Calculated properties

slab model of the orthorhombic Pbcn ZrO2 (100) surface (free-standing, 6 cation layers), indexed on a 5.0 × 5.6 × 5.2 Å cell, with 1 H2O taken up on each face per 29 Å² cell; r²SCAN+rVV10 (remark: not checked against measurements; the Pbcn crystal isn't quite a minimum); mean bond length in cation layer 1 (counted from the surface, mean of both faces): 2.101 Å; mean bond length in cation layer 2 (counted from the surface, mean of both faces): 2.132 Å; mean bond length in cation layer 3 (counted from the surface, mean of both faces): 2.121 Å
a free-standing (001) film of 6 cation layers cut from polar orthorhombic (Pca21) Hf0.5Zr0.5O2, polar axis c, Hf and Zr in alternate planes, at -3% biaxial strain, with 1 × (OH⁻ added on the positive face and H⁺ added on the negative face) per 25 Å² cell; r²SCAN+rVV10 (remark: not checked against measurements); mean bond length in cation layer 1 (counted from the polarization's positive face): 2.073 Å; mean bond length in cation layer 2 (counted from the polarization's positive face): 2.117 Å; mean bond length in cation layer 3 (counted from the polarization's positive face): 2.115 Å; mean bond length in cation layer 4 (counted from the polarization's positive face): 2.115 Å; mean bond length in cation layer 5 (counted from the polarization's positive face): 2.114 Å; mean bond length in cation layer 6 (counted from the polarization's positive face): 2.084 Å